Crystal & Space group & Case & Functional & Result \\
\hline
TaPt$_{8}$ & I4/mmm & uniaxial strain ε = +1.6% along [100] & PBEsol & density of electronic states g(E) within roughly 0.2 eV on either side of the Fermi level 0.850 states/eV per atom; E(ε) − E(0) 2.784 meV per atom; uniaxial stress (+ tensile, − compressive) 3.590 GPa \\
Sc$_{4}$PSb$_{3}$ & Cmmm & - & LDA+U & density of electronic states g(E) within roughly 0.2 eV on either side of the Fermi level 0.205 states/eV per atom \\
TaNbMoAl & P4mm & - & AM05 & density of electronic states g(E) within roughly 0.2 eV on either side of the Fermi level 0.644 states/eV per atom; Fermi-surface average of v$_{F}$ 3.464 10⁵ m/s \\
Co6N & P-31m & - & r2SCAN-L & density of electronic states g(E) within roughly 0.2 eV on either side of the Fermi level 1.087 states/eV per atom; spin polarization P close to the Fermi level -52.26 %; largest local spin magnetic moment μ$_{spin}$ 1.631 Bohr magnetons \\
Ni$_{2}$In$_{2}$Sb & P$\bar{3}$m1 & - & LDA & density of electronic states g(E) within roughly 0.2 eV on either side of the Fermi level 0.560 states/eV per atom \\
Sn2PbSi5 & P-42m & -2.25% uniaxial strain along [001], other dimensions held & PBEsol & density of electronic states g(E) within roughly 0.2 eV on either side of the Fermi level 0.027 states/eV per atom; E(ε) − E(0) 4.122 meV per atom; uniaxial stress (+ tensile, − compressive) -2.316 GPa \\
Y$_{2}$Zr$_{2}$Ag & I4/mmm & - & HSE03 & density of electronic states g(E) within roughly 0.2 eV on either side of the Fermi level 1.171 states/eV per atom \\
LuO$_{3}$ & Cmcm & ε$_{biax}$ = +2% in the (001) plane, all other strains zero & PBEsol & density of electronic states g(E) within roughly 0.2 eV on either side of the Fermi level 1.134 states/eV per atom; E(ε) − E(0) 5.456 meV per atom; mean in-plane stress (negative in compression) 3.747 GPa \\